Computed values

| Formula | Space group | System | Functional | Result |
|---|---|---|---|---|
| Ga2Al2PAs3 | P-4m2 | (001) in-plane biaxial strain of +0.5% | DFT (LDA) | electron band mass 0.09 mₑ |
| Sn2S3Se | P3m1 | - | HSE06@PBE | computed band gap 1.25 eV |